V3Mo [Immm], (100) surface, 9.0 Å film by r²SCAN+rVV10 -> density of states N(E) averaged over approximately EF ± 0.2 eV 1.385 states/eV per atom
Fe2Ge(001) surface [I4/mmm, tetragonal], 11.6 Å film by HSE06 -> density of states N(E) averaged over approximately EF ± 0.2 eV 0.342 states/eV per atom, near-EF spin polarization -43.34 %, largest local magnetic moment (spin contribution) 3.021 μB
Y5Ir2(001) surface [C2/c, monoclinic], 10.6 Å film by GGA-PBEsol -> density of states N(E) averaged over approximately EF ± 0.2 eV 1.054 states/eV per atom
Pd8Cu [I4/mmm], (110) surface, 11.5 Å film by r²SCAN+SOC -> density of states N(E) averaged over approximately EF ± 0.2 eV 1.508 states/eV per atom
Mg2Rh2Al(100) surface [P4/mbm, tetragonal], 6.3 Å film by rMS-RPBEl -> density of states N(E) averaged over approximately EF ± 0.2 eV 0.449 states/eV per atom
ordered Hf0.5Ti0.5Ni(010) surface [P21/m, monoclinic], 7.9 Å film by HISS -> density of states N(E) averaged over approximately EF ± 0.2 eV 0.513 states/eV per atom
RuPt [P4/nmm, tetragonal] by r²SCAN+D3(BJ)-ATM -> density of states N(E) averaged over approximately EF ± 0.2 eV 0.829 states/eV per atom, mean Fermi speed 5.510 10⁵ m/s
BaScAs [P4/nmm, tetragonal] by GGA-PBEsol -> density of states N(E) averaged over approximately EF ± 0.2 eV 1.050 states/eV per atom, arithmetic mean of the Voigt and Reuss shear moduli 13.47 GPa, Young's modulus (Voigt–Reuss–Hill average) 33.99 GPa, elastic stiffness c11 72.06 GPa, elastic stiffness c12 19.90 GPa, elastic stiffness c13 11.82 GPa